DFT results

NiAg11Sn4 [Pmm2]
functional: rev-vdW-DF2
mean density of states in a window of roughly ±0.4 eV centred on E_F: 0.333 states/eV per atom

Ga2SeS, neutral Se-on-Ga antisite defect (next to 1 Ga, 1 S and 2 Se) in a sheet, 32-atom cell
functional: r²SCAN+D3(BJ)-ATM
total spin moment per cell: 1 μB
maximum site-projected spin moment: 0.386 μB